First-principles data

Within r2SCAN+rVV10, Sb$_{2}$SiS$_{5}$ in C2, no. 5 is found to have an E$_{f}$ of -0.4 eV per atom.
LaMnF$_{6}$ in P4/nmm, no. 129 was studied in r2SCAN+U, where its E$_{f}$ equals -3.5 eV per atom.
HfNb$_{2}$O$_{7}$ in I4mm, no. 107 was studied in r2SCAN+rVV10, where its E$_{f}$ equals -2.9 eV per atom.
IrZn$_{2}$Sb in Pnma, no. 62 was studied in r2SCAN+rVV10, where its E$_{f}$ equals -0.2 eV per atom.